Calculated properties

Calculations on a (100) slab of Nb₂Fe in I4/mmm (7.8 Å film) with vdW-DF-C09 (remark: doubtful: it includes the strain energy of another functional's geometry) yield a surface energy of 3.09 J/m2.
With GW (G0W0 from r2SCAN), we obtain for In₃Ga₄AlN₈ in Pm a calculated widest gap near the Fermi level of 1.743 eV and a calculated gap between filled and empty levels of 1.743 eV.
Calculations on neutral antisite Y on the Mg sublattice (Y_Mg) in Mg₃Y₃PtSi₂ in P6̄2m (27-atom cell) with hybrid DFT (HSE06) yield a density of states within about 0.4 eV of the Fermi level of 0.251 states/eV per atom.
Calculations on Rb₂OsCl₄Br₂ in I4/mmm with mTASK yield a density of states within about 0.2 eV of the Fermi level of 0.494 states/eV per atom, a spin polarisation near the Fermi level of -100 % and a largest spin moment on one atom of 1.709 μB.
Calculations on a Ge-for-Si substitution (Ge_Si) in MgCu₂SiTe₄ in I4̄2m (1 in 4) with BLYP (remark: doubtful: it includes the strain energy of another functional's geometry) yield a substitution energy of -0.06 eV.
Calculations on Mg₂Pb₃Se₃S₂ in Imm2 with TASK yield an electron effective mass of 0.34 m_e.
Calculations on a Sn-for-Mg substitution (Sn_Mg) (next to 1 Mg, 3 Ru and 12 Zn) in Mg₃RuZn₈ in P3m1 (1 in 9) with DFT (r2SCAN) yield a substitution energy of 1.23 eV.
With HSEsol, we obtain for ScGeSe₃ in Cmc2₁ a density of states within about 0.2 eV of the Fermi level of 0.189 states/eV per atom.